- Pd-Cu-Au compound Pd5Cu2Au (#71): r2SCAN occupation n_4d per Pd atom 9.4, normalized first moment of the occupied Pd 4d projected density of states about E_F -2.48 eV, occupation n_3d per Cu atom 9.8, normalized first moment of the occupied Cu 3d projected density of states about E_F -2.04 eV, occupation n_5d per Au atom 9.7, normalized first moment of the occupied Au 5d projected density of states about E_F -4.03 eV
- Ti2Pd2Ag2InAl (#115): r2SCAN occupation n_3d per Ti atom 2.8, normalized first moment of the occupied Ti 3d projected density of states about E_F -1.80 eV, occupation n_4d per Pd atom 9.3, normalized first moment of the occupied Pd 4d projected density of states about E_F -3.61 eV, occupation n_4d per Ag atom 9.7, normalized first moment of the occupied Ag 4d projected density of states about E_F -5.71 eV
- gallium aluminum bromide (GaAlBr4) (#52): r2SCAN+rVV10 occupation n_4s per Ga atom 2.0, band center ε_4s − E_VBM of occupied Ga states -2.50 eV, occupation n_4p per Ga atom 0.8, occupation n_3p per Al atom 1.6, occupation n_4p per Br atom 5.3, band center ε_4p − E_VBM of occupied Br states -1.88 eV
- Nb-V-Ni compound NbVNi2 (#123): r2SCAN occupation n_4d per Nb atom 4.5, normalized first moment of the occupied Nb 4d projected density of states about E_F -2.62 eV, occupation n_3d per V atom 3.9, normalized first moment of the occupied V 3d projected density of states about E_F -1.75 eV, occupation n_3d per Ni atom 8.8, normalized first moment of the occupied Ni 3d projected density of states about E_F -2.32 eV
- Na6SeO6 (#148): r2SCAN occupation n_4p per Se atom 1.5, band center ε_4p − E_VBM of occupied Se states -5.35 eV, occupation n_2p per O atom 5.1, band center ε_2p − E_VBM of occupied O states -1.63 eV
- strontium rhodium indium silicide (SrRh2InSi) (#129): r2SCAN occupation n_3p per Si atom 2.8, normalized first moment of the occupied Si 3p projected density of states about E_F -3.68 eV
- actinium iridium sulfide (Ac4Ir2S) (#166): r2SCAN+rVV10 occupation n_3p per S atom 4.6, normalized first moment of the occupied S 3p projected density of states about E_F -3.91 eV
- C14H10N4O6 (#14): r2SCAN+rVV10 occupation n_2p per C atom 2.6, band center ε_2p − E_VBM of occupied C states -5.07 eV, occupation n_1s per H atom 0.6, band center ε_1s − E_VBM of occupied H states -6.46 eV, occupation n_2p per O atom 4.5, band center ε_2p − E_VBM of occupied O states -3.55 eV
- potassium actinium plutonium oxide (K3AcPu2O9) (#5): r2SCAN+U occupation n_3p per K atom 5.9, band center ε_3p − E_VBM of occupied K states -12.51 eV, occupation n_6d per Ac atom 1.1, band center ε_6d − E_VBM of occupied Ac states -2.53 eV, occupation n_5f per Ac atom 0.5, band center ε_5f − E_VBM of occupied Ac states -1.97 eV
- MoP2O7 (P21/c): r2SCAN+U occupation n_4d per Mo atom 3.7, band center ε_4d − E_VBM of occupied Mo states -3.87 eV, occupation n_3p per P atom 1.1, band center ε_3p − E_VBM of occupied P states -6.57 eV, occupation n_2p per O atom 5.0, band center ε_2p − E_VBM of occupied O states -4.20 eV
- Cr4O7 (P-1): r2SCAN+U occupation n_3d per Cr atom 4.0, normalized first moment of the occupied Cr 3d projected density of states about E_F -3.22 eV, occupation n_2p per O atom 4.9, normalized first moment of the occupied O 2p projected density of states about E_F -4.17 eV
- Ti6C4As (#63): r2SCAN occupation n_3d per Ti atom 2.8, normalized first moment of the occupied Ti 3d projected density of states about E_F -2.80 eV, occupation n_2p per C atom 3.4, normalized first moment of the occupied C 2p projected density of states about E_F -3.36 eV, occupation n_4s per As atom 1.5, normalized first moment of the occupied As 4s projected density of states about E_F -12.01 eV
- C9H10N2O (#2): r2SCAN+rVV10 occupation n_2p per N atom 3.4, band center ε_2p − E_VBM of occupied N states -5.28 eV
- Sr2Ru2As2N (#12): r2SCAN occupation n_4d per Ru atom 7.2, normalized first moment of the occupied Ru 4d projected density of states about E_F -3.10 eV, occupation n_4s per As atom 1.7, normalized first moment of the occupied As 4s projected density of states about E_F -11.79 eV, occupation n_4p per As atom 3.9, normalized first moment of the occupied As 4p projected density of states about E_F -3.86 eV
- Rb2CdCl3F (#71): r2SCAN+rVV10 occupation n_2p per F atom 5.8, band center ε_2p − E_VBM of occupied F states -1.88 eV
- La2Au6In (P-3m1): r2SCAN occupation n_5d per La atom 2.1, normalized first moment of the occupied La 5d projected density of states about E_F -3.04 eV, occupation n_4f per La atom 0.2, normalized first moment of the occupied La 4f projected density of states about E_F -2.46 eV, occupation n_5d per Au atom 9.6, normalized first moment of the occupied Au 5d projected density of states about E_F -4.62 eV
- Ti-In compound Ti5In6 (#71): r2SCAN occupation n_3d per Ti atom 3.0, normalized first moment of the occupied Ti 3d projected density of states about E_F -1.35 eV, occupation n_5s per In atom 1.1, normalized first moment of the occupied In 5s projected density of states about E_F -6.20 eV, occupation n_5p per In atom 2.3, normalized first moment of the occupied In 5p projected density of states about E_F -3.10 eV
- Rb3Nd2TbTe6 (C2/m): r2SCAN+rVV10 occupation n_4p per Rb atom 6.0, band center ε_4p − E_VBM of occupied Rb states -11.06 eV, occupation n_5d per Nd atom 1.8, occupation n_5d per Tb atom 1.8, occupation n_5s per Te atom 1.7, band center ε_5s − E_VBM of occupied Te states -9.93 eV
- C16H36Ag2N8O8 (#2): r2SCAN+rVV10 occupation n_4d per Ag atom 9.9, band center ε_4d − E_VBM of occupied Ag states -1.84 eV, occupation n_2p per C atom 2.5, band center ε_2p − E_VBM of occupied C states -5.87 eV, occupation n_2p per O atom 4.9, band center ε_2p − E_VBM of occupied O states -4.05 eV
- Eu5O4(SeO3)2Cl3 (#12): r2SCAN occupation n_5d per Eu atom 1.1, band center ε_5d − E_VBM of occupied Eu states -2.96 eV, occupation n_4f per Eu atom 6.2, band center ε_4f − E_VBM of occupied Eu states -1.18 eV, occupation n_4p per Se atom 2.1, band center ε_4p − E_VBM of occupied Se states -5.70 eV
- Tb3NiGe2 (Pnma): r2SCAN occupation n_5d per Tb atom 2.1, normalized first moment of the occupied Tb 5d projected density of states about E_F -2.13 eV, occupation n_3d per Ni atom 8.9, normalized first moment of the occupied Ni 3d projected density of states about E_F -2.01 eV, occupation n_4s per Ge atom 1.4, normalized first moment of the occupied Ge 4s projected density of states about E_F -8.57 eV
- RbCO2N4 (C2/c): r2SCAN occupation n_2p per N atom 2.9, band center ε_2p − E_VBM of occupied N states -4.97 eV
- ruthenium molybdenum telluride (RuMo2Te4) (#1): r2SCAN+rVV10 occupation n_5p per Te atom 4.1, band center ε_5p − E_VBM of occupied Te states -3.23 eV
- sodium silver chloride (NaAg2Cl4) (#74): r2SCAN+rVV10 occupation n_4d per Ag atom 9.7, normalized first moment of the occupied Ag 4d projected density of states about E_F -2.72 eV, occupation n_3p per Cl atom 5.6, normalized first moment of the occupied Cl 3p projected density of states about E_F -2.68 eV